DFT results

Cd2Zn4S5Se (Cm), neutral Se interstitial, 36-atom cell, from the pure elements | HSE (remark: doubtful: it includes the strain energy of another functional's geometry) | defect formation energy: 2.10 eV
V11Co (Immm) | GGA-PBEsol (remark: without LO-TO splitting) | top optical phonon: 306 cm⁻¹
AuSnSb2 (I-42d), Si replacing Sn (SiSn), 1 in 8 | r²SCAN | density of states within about 0.4 eV of the Fermi level: 0.426 states/eV per atom
NbV2 (P63/mmc) | HSE | bulk modulus: 211 GPa
AlB2-type ZrB2 (P6/mmm), Fe substituting for Zr, 1 in 8 | AM05 | density of states within about 0.4 eV of the Fermi level: 0.192 states/eV per atom | spin polarisation near the Fermi level: -6.86 % | net spin moment of the cell: 3.162 μB | largest spin moment on one atom: 2.708 μB
Cs2VOF5(100) surface (I4mm), 12.4 Å film | HSE (remark: doubtful: the run may have ended in a false, metastable or unconverged electronic or spin state) | calculated smallest direct gap: 4.590 eV
epsilon-dititanium nitride(110) surface (P42/mnm), 3.5 Å film | BEEF-vdW (remark: doubtful: it includes the strain energy of another functional's geometry) | surface energy: 2.41 J/m²
MgCrO3(0001) surface (R-3), 9.1 Å film | HSE (remark: doubtful) | calculated band gap: 1.07 eV
Ga2AlAs3(100) surface (C2), 6.0 Å film | PBEsol+D3 (remark: doubtful: it includes the strain energy of another functional's geometry) | surface energy: 1.01 J/m²
CmO2(111) surface (Fm-3m), 9.3 Å film | r²SCAN (remark: doubtful) | work function: 5.57 eV
CoCu7Pd (Imm2) | MACE-MPA-0 (machine-learned potential) | bulk modulus: 141 GPa
Mg5In2Sn2 (C2/m) | r²SCAN | shortest distance between two atoms: 3.032 Å